compound, system, functional, remark, result
near-interface interstitial H atom in the HfO₂-on-GaAs(110) stack, "0.2 Å into the GaAs from interface 2, the lower (110) face of GaAs against HfO2, bonded to 1 O at charge +1, bonded to 2 Hf at charge -1, Fermi level at the VBM of GaAs, against H2 molecules", HSE06 hybrid DFT, one site in one model; not checked against measurements, formation energy (charge +1) 0.02 eV; formation energy (charge 0) 1.52 eV
oxygen vacancy near the a-La₂O₃/a-HfO₂ interface, "d = 5.4 Å from interface 1 into a-HfO₂, local coordination 3 × Hf, E_F = E_V (a-La₂O₃), μ ref. O₂ molecule", HSE06 hybrid DFT, one site in one model; the carrier is trapped on other atoms nearby; not checked against measurements, formation energy (charge -1) 10.42 eV
C vacancy near the interface of a SiO₂ layer on 4H-SiC(1-100), "1.2 Å into the 4H-SiC from interface 2, at a site bonded to 4 Si, Fermi level at the VBM of 4H-SiC, against graphite", HSE06 hybrid DFT, one site in one model; the carrier is trapped on other atoms nearby; involves a charge that breaks a bond of the interface's own; not checked against measurements, formation energy (charge -2) 9.99 eV
Ru(cyclo[CCHCHCHCHCH]) adsorbed on Al/Ru-terminated RuAl(110), -, rev-vdW-DF2, "this method missed its lab check; an adsorbate's ring lies on the surface, and has nearly left its metal", "formation energy (against Ru(s), CH4(g) and H2(g)) 6.08 eV"